Computed values

1. MgCsSbS3 (space group P21/m): r2SCAN+rVV10 volume 31 Å³/atom
2. GaAg2Sr5 (space group I4/mcm): DFT (r2SCAN) (remark: metallic, and in good metals electrons carry most of the heat) bulk over shear modulus 2.24, longitudinal sound speed 3.06 km/s, transverse sound speed 1.62 km/s, mean sound speed 1.81 km/s, Debye temperature 164 K, minimum lattice thermal conductivity 0.32 W/(m K)